Calculated properties

| Formula | Case | Method | Remark | log10(k/s⁻¹) for barrier crossing from the adsorbed state at 25 °C | log10(k/s⁻¹) for barrier crossing from the adsorbed state at 250 °C | log10(k/s⁻¹) for barrier crossing from the adsorbed state at 600 °C |
|---|---|---|---|---|---|---|
| NH<sub>2</sub>-terminated α-cristobalite SiO<sub>2</sub>(101) at 4.9 NH<sub>2</sub> nm⁻² | etch step (*O)2SiF2 + HCl(g) → (*O)SiClF2 + *OH (HCl breaking the Si-O back bond; once the site has reacted with 1 HF), 1.63 nm² supercell | transition-state theory on HSE06-D3(BJ)//r2SCAN+rVV10 | r2SCAN+rVV10 missed its lab check on barriers; a proton is already shared or passed in the adsorbed state; the surface is metastable, as it has a lower form | -15.8 | -3.7 | 2.7 |